DFT results

- Te segregated at the Σ9 (221)[1$\bar{1}$0] symmetric tilt grain boundary in fcc Cu, solute coverage of one atom per 0.77 nm²: PBEsol (remark: the same calculation in r2SCAN missed its lab check) E$_{seg}$ at the most favorable segregation site, relative to a substitutional site in bulk Cu (negative if bound) -0.49 eV
- pristine Mo(110), reaction HfCl4 → HfCl4* (between the inhibitors) at a full inhibitor layer of (dimethylamino)trimethylsilane (bound by SiMe3(NMe2) → SiC5H14N* + ½ H2; 2.0 per nm²), 1.54 nm² periodic slab, gas held at 10 Pa: transition-state theory on rev-vdW-DF2//r²SCAN+rVV10 (remark: not checked against measurements; from a constrained structure, not a true saddle; the inhibitors move aside, over an unknown barrier; the top may be a constrained point on the way into the layer; with estimated vibrations) log10 of the first-order rate constant for reaction of the adsorbed species, in s⁻¹, at 250 °C 9.1
- pair of neutral H and N atoms in vacuum, lowest-lying state found, taken as positive with the positive pole at N: scalar-relativistic r²SCAN μ(R = 0.25 Å) -1.14 D, μ(R = 0.3 Å) -1.30 D, μ(R = 0.35 Å) -1.42 D, μ(R = 0.4 Å) -1.50 D, μ(R = 0.45 Å) -1.56 D, μ(R = 0.5 Å) -1.60 D
- hydroxylated monoclinic HfO2(001), with 7.6 bridging OH per nm², reaction O-H* + AlMe2(OiPr) → O-AlMe(OiPr)* + CH4 (first ligand exchange), cell area 1.06 nm²: HSE06-D3(BJ)//r²SCAN+rVV10 (remark: r2SCAN+rVV10 missed its lab check on barriers) activation energy from the adsorbed state 0.82 eV, transition-state energy relative to the separated reactants -2.12 eV, transition-state energy relative to the adsorbed products 0.86 eV